First-principles data

- orthorhombic Li₃Co₂SbO₆: r²SCAN+U mean atomic volume 9.6 Å^3/atom
- Li₅BiS₄ (R3̄m): r²SCAN+D4 mean atomic volume 18.3 Å^3/atom
- K2W4O13 (Fmm2): r²SCAN+U crystal density 6.87 g cm⁻³, decomposition energy ΔEd (compound minus competing phases) 75 meV/atom
- CuBeP (F4̄3m): DFT-r2SCAN crystal density 4.56 g cm⁻³, decomposition energy ΔEd (compound minus competing phases) 78 meV/atom, cohesive energy 3.85 eV/atom